Simulation summary

Within scalar-relativistic r2SCAN, a single gas-phase pair of neutral In and Ba atoms (b = 0 trajectory on the lowest electronic state found, as a function of relative translational energy) (remark: not checked against measurements) is found to have an internuclear separation at closest approach for E = 1 eV of 2.411 Å, an internuclear separation at closest approach for E = 3 eV of 2.227 Å, an internuclear separation at closest approach for E = 10 eV of 1.922 Å, an internuclear separation at closest approach for E = 30 eV of 1.612 Å, an internuclear separation at closest approach for E = 100 eV of 1.273 Å and an internuclear separation at closest approach for E = 300 eV of 1.003 Å.